Simulation summary

[PBEsol] MgLaInSiO6 (space group I-4, No. 82) (remark: doubtful: the cell and its end members may not have kept one structure): energy of mixing from MgLa2SiO6 and MgIn2SiO6 in the I4/m structure = 7.234 meV/atom